Simulation summary

When Zn₅OSe₄ in No. 119 is calculated with r2SCAN, the net moment is 0.00 μB per atom.

We ran an independent-particle absorption spectrum (r2SCAN, shifted to HSE06's gap) on Mo₃AlMgLiO₁₂ in No. 148 and found that its calculated height of the onset of absorption above the band gap is 0.12 eV, its birefringence at 589 nm is 0.008 and its refractive index at 589 nm is 1.89.

We ran HSE06 on GdBiTe3 in R3m and found that its calculated least direct gap is 1.50 eV.

We ran r2SCAN on stannite CuZn2GaSe4 in I-42m and found that its calculated least direct gap is 1.04 eV.

We ran Boltzmann equation in PET-OMat, on a structure that the potential relaxed and DFT didn't on V₂CoMgBa₂F₁₄ in No. 15 (temperature: 300) (remark: without scattering by spins) and found that its mean lattice thermal conductivity at 300 K by the Boltzmann equation in a learned potential is 0.93 W/(m K), its lattice thermal conductivity in its best direction at 300 K by the Boltzmann equation in a learned potential is 1.14 W/(m K), its lattice thermal conductivity in its worst direction at 300 K by the Boltzmann equation in a learned potential is 0.71 W/(m K), its ratio of the best direction's lattice thermal conductivity to the worst's at 300 K by the Boltzmann equation in a learned potential is 1.61, its mean lattice thermal conductivity with one isotope of each element at 300 K by the Boltzmann equation in a learned potential is 0.93 W/(m K) and its lattice thermal conductivity along a at 300 K by the Boltzmann equation in a learned potential is 0.71 W/(m K).

We ran AMSET without the carriers' screening of phonons (r2SCAN's bands fitted to HSE06's, with spin-orbit coupling) on Hf2N2S in Immm and found that its mobility of holes at 600 K by AMSET is 20 cm²/(V s), its peak power factor with holes at 600 K by AMSET is 5.7 μW/(cm K²), its Seebeck coefficient with 10¹⁹ holes per cm³ at 600 K by AMSET is 329 μV/K, its peak figure of merit with holes at 600 K for an assumed lattice is 0.27, its mobility of holes at 600 K by AMSET along the second-best axis is 28 cm²/(V s) and its rate at which polar phonons scatter holes in the pure crystal at 600 K is 152.5 per ps.

We ran HSE06 on TiBi₂O₅ in No. 36 and found that its calculated least direct gap is 3.89 eV.

We ran phonons alone in PBEsol, at 300 K on La₄N₃F in No. 221 and found that its mean free path of electrons at 300 K is 4.5 nm.

When AlInAg₂O₄ in No. 164 is calculated with r2SCAN, the volume is 12.8 Å³ per atom.

We ran Boltzmann equation in r2SCAN+rVV10 on Cd₅Te₄S in No. 160 and found that its share of the lattice thermal conductivity that is tunnelling between modes at 300 K by the Boltzmann equation in r2SCAN is 3.57 %, its ratio of the best direction's lattice thermal conductivity to the worst's at 300 K by the Boltzmann equation in r2SCAN is 1.25, its lattice thermal conductivity in its worst direction at 300 K by the Boltzmann equation in r2SCAN is 2.62 W/(m K), its mean width of the phonons, as a share of their frequency, at 300 K by the Boltzmann equation in r2SCAN is 3.03 % and its mean lattice thermal conductivity at 300 K by the Boltzmann equation in r2SCAN is 3.05 W/(m K).

When chalcopyrite zinc tin phosphide in No. 122 is calculated with perturbation theory (r2SCAN), the electronic permittivity, as AMSET was given it is 10.5.

We ran r2SCAN on a (010) slab of ZrCu₂Tl₂Te₄ in No. 21 and found that its ionization potential is 4.06 eV.

When Mg₆SeS₅ in No. 12 is calculated with HSE06, the volume is 18.0 Å³ per atom.

We ran r2SCAN+rVV10 on a (101) slab of ZnBaCl₄ in No. 60 and found that its ionization potential is 7.57 eV.

When a (110) slab of Pb₃Sr₇N₂ in No. 53 is calculated with r2SCAN, the surface energy is 0.71 J/m².

We ran r2SCAN on a (111) slab of dinickel boride (Ni₂B) in No. 140 (NM calculation) and found that its work function is 4.95 eV.

We ran r2SCAN on calcium thiogallate (CaGa₂S₄) in No. 66 and found that its electronic permittivity is 5.17, its lowest optical vibration at Γ is 58 cm⁻¹, its highest vibration at Γ, with the longitudinal shift is 413 cm⁻¹ and its mean frequency of the polar vibrations is 150 cm⁻¹.

We ran r2SCAN+rVV10 on scandium(III) sulfide (Sc₂S₃) in No. 148 and found that its lattice thermal conductivity along a at 300 K by the Boltzmann equation in r2SCAN is 5.54 W/(m K), its lattice thermal conductivity along b at 300 K by the Boltzmann equation in r2SCAN is 5.54 W/(m K), its lattice thermal conductivity along c at 300 K by the Boltzmann equation in r2SCAN is 5.00 W/(m K), its free path beyond which half of the heat is carried at 300 K by the Boltzmann equation in r2SCAN is 68.6 nm, its mean lattice thermal conductivity with one isotope of each element at 300 K by the Boltzmann equation in r2SCAN is 5.37 W/(m K) and its share of the heat-carrying phonons' scattering that is by four-phonon collisions at 300 K by the Boltzmann equation in r2SCAN is 5.2 %.

When NiTeO₄ in No. 13 is calculated with r2SCAN, the density is 6.44 g/cm³, the energy above competing phases is 9 meV/atom and the cohesive energy is 4.16 eV/atom.

When CaBi3 in Pm-3m is calculated with r2SCAN+rVV10, the net moment is 0.00 μB per atom.

When Sb4Te2Se in R-3m is calculated with r2SCAN+D4, the shear modulus is 19 GPa and the Young's modulus is 47 GPa.

We ran Meep, on r2SCAN on GaMg in No. 88 and found that its wire-grid extinction ratio at 365 nm is 30.4 dB and its wire-grid transmittance at 365 nm is 80 %.

When Al₂TeSe₄ in No. 87 is calculated with phonons at Γ and the response to a field (r2SCAN), the static permittivity, as AMSET was given it is 16.6 and the polar phonon's effective energy is 28 meV.

We ran r2SCAN, for the best-conducting or the mean polarisation on YCaSi₂ in No. 38 (remark: above a zero of ε1 at 1.40 eV that is too damped to count) and found that its energy of the lowest plasmon for the best-conducting or the mean polarisation is 14.08 eV.

When Zr2Co2Pb in Cmmm is calculated with r2SCAN, from the Fermi surface, the mean plasma frequency is 3.21 eV.

When GaCaN in No. 129 is calculated with r2SCAN+rVV10, with independent particles, the film's extinction coefficient k at 365 nm is 1.24 and the film's refractive index n at 365 nm is 2.35.

When the (101) surface of URuSi in Pnma is calculated with r2SCAN, the surface energy is 1.46 J/m².

We ran r2SCAN+rVV10 on RbHfF5 in P21/c and found that its energy of formation is -3.90 eV per atom.

We ran r2SCAN on tantalum oxyphosphate (TaO(PO₄)) in No. 85 and found that its density is 5.84 g/cm³, its energy above competing phases is 20 meV/atom and its cohesive energy is 6.44 eV/atom.

We ran r2SCAN+rVV10 on a (011) slab of germanium telluride (GeTe) in No. 62 and found that its surface energy is 0.33 J/m².

We ran HSE06 on CaIn10O16 in R3m and found that its calculated band gap with spin-orbit coupling is 2.34 eV.

When IrP3O9 in P-1 is calculated with r2SCAN+rVV10, the bulk modulus is 28 GPa.